Calculated properties

Compound & Symmetry & System & Method & Remark & Surface formation energy [J/m²] \\
\hline
LiSbO3 & R-3c & (11-20) surface, 10.4 Å film & DFT-LDA & doubtful: it includes the strain energy of another functional's geometry & 1.80 \\
Ni$_2$Ir (001) & No. 139 & 20.6-Å-thick slab & rVV10 & doubtful: it includes the strain energy of another functional's geometry & 2.39 \\
AgPdO$_2$ (001) & No. 10 & 8.4-Å-thick slab & DFT (r2SCAN) & - & 1.07 \\
HgCd$_2$Te$_3$ (010) & No. 9 & 6.9-Å-thick slab & optB88-vdW & doubtful: it includes the strain energy of another functional's geometry & 0.31 \\
Rh$_6$Mg$_2$C (111) & No. 225 & 9.0-Å-thick slab & hybrid DFT (HSE06) & doubtful: it includes the strain energy of another functional's geometry & 1.89 \\
In3GaAlSb5 (100) & Imm2 & 9.0 Å thick film & DFT (r2SCAN) & - & 0.49 \\
PtK$_2$Sb$_2$ (100) & No. 63 & 13.8-Å-thick slab & DFT (PBEsol) & - & 0.20 \\
TiPd & P4/mmm & (110) surface, 21.7 Å film & DFT (r2SCAN) & - & 2.00 \\
ordered Si$_{0.5}$Ge$_{0.5}$O$_2$ (010) & No. 65 & 12.3-Å-thick slab & r2SCAN+rVV10 & doubtful: it includes the strain energy of another functional's geometry & 1.54 \\
Sn$_7$Au$_2$Ni$_4$ (100) & No. 12 & 19.7-Å-thick slab & MACE-MPA-0 (machine-learned potential) & - & 0.72 \\
Cu$_2$AgSrSb$_2$ (10$\bar{1}$0) & No. 164 & 15.2-Å-thick slab & DFT (r2SCAN) & - & 0.74 \\
BiSr$_2$F$_2$ (101) & No. 139 & 3.9-Å-thick slab & hybrid DFT (HSE06) & doubtful: it includes the strain energy of another functional's geometry & 0.54 \\
PbFCl-type HoSF (100) & - & 7.5-Å-thick slab & SevenNet-0 (machine-learned potential) & - & 0.65 \\
iron(II) selenate (100) & No. 31 & 11.9-Å-thick slab & hybrid DFT (HSE06) & not the ground state & 0.34 \\
Al$_3$AgTa$_2$ (10$\bar{1}$0) & No. 194 & 9.0-Å-thick slab & EAM (force field) & - & 1.28 \\
Al$_8$Cu$_2$Co (001) & No. 12 & 5.0-Å-thick slab & vdW-DF-C09 & doubtful: it includes the strain energy of another functional's geometry & 1.41 \\